Computed values

At the HSE06 level, Zr₂GeSnO₈ [#82] shows a calculated band gap of 5.42 eV.
At the LDA level, half-Heusler NbRuSb [#216] (-3.6% biaxial strain in the (001) plane) shows a calculated band gap of 0.19 eV.
According to PBEsol, InGa₃Al₃Sb₇ (indium gallium aluminum antimonide) [#160] has a calculated band gap of 0.00 eV.
According to HSE06, Hf2CS [R-3m] (on the lattice of Hf2CSe) has a calculated band gap of 0.00 eV.
According to PBE0, AgTlTe (silver thallium telluride) [#62] (-0.8% biaxial strain in the (001) plane) has a calculated band gap of 1.64 eV.
At the mBEEF level, the Mg-Rh-Al compound Mg₃Rh₄Al [#123] shows a calculated band gap of 0.00 eV.
According to PBEsol, tantalum carbide [#189] (on the lattice of TaN) has a calculated band gap of 0.00 eV.
At the PBEsol+SOC level, La2AgGa3 [P3m1] shows a calculated band gap of 0.00 eV.
At the PBEsol level, Mo₂Ge (molybdenum germanide) [#140] shows a calculated band gap of 0.00 eV.
According to HISS, Ca₃LaFe₄C₄ (calcium lanthanum iron carbide) [#107] (-1.5% biaxial strain in the (100) plane) has a calculated band gap of 0.00 eV.
According to HSE06, Zn₃GaAlO₆ (zinc gallium aluminum oxide) [#160] has a calculated band gap of 3.16 eV.
According to HSE06, CaInGe (calcium indium germanide) [#12] (on the lattice of SrInGe) has a calculated band gap of 0.00 eV.